Crystal  Symmetry  System  Theory  Result
CsPbCl₃  #38  -  HSE06@PBE  theoretical energy band gap 3.08 eV
face-centered cubic Ir  -  substitutional Cu atom (Cu_{Ir}), 1 in 27  GGA-PBEsol  ΔE_sub 0.78 eV
HfTiN2  C2  -  GGA-PBEsol  density of states N(E) averaged over approximately E_F ± 0.4 eV 0.402 states/eV per atom
CsPbBr₃  #140  neutral Cs vacancy (V_{Cs}), 30-atom cell  GGA-PBE  mean outward displacement of first-shell atoms from the defect site 0.154 Å; largest displacement magnitude among host-lattice atoms 0.349 Å